Simulation summary

## cubic SnFeRu2 (Fm-3m)
PBEsol results
net magnetization: 1.03 μ_B/atom
experimental value: saturation moment per atom = 0.825 μB (Heusler, 77 K, in a field of 7 kOe)

## monoclinic Ni3Pt2Co(100) slab (C2/m), 19.2 Å film
PBE results
net magnetization: 0.77 μ_B/atom